Compound	Case	Theory	Remark	log10 of the uptake rate on NiSi(010) over that on HfO₂ at 250 °C	log10 of the uptake rate on NiSi(010) over that on HfO₂ at 400 °C	log10 of the uptake rate on NiSi(010) over that on HfO₂ at 550 °C
bare NiSi(010), in the setting Pnma, whose b is the shortest axis versus amorphous HfO2 with 6.7 OH per nm²	initial uptake of MoO2Cl2 with no inhibitor, precursor at 10 Pa	transition-state theory on optB88-vdW//r2SCAN+rVV10 (no better than guessing on published processes)	r2SCAN+rVV10 missed its lab check on sticking probabilities; first steps on ideal surfaces, not a film's selectivity; one patch of a glass that a learned potential made; the slab has a lower form; this approach missed its lab check on selectivity; uptake on NiSi(010) may be too high	0.0	0.0	0.0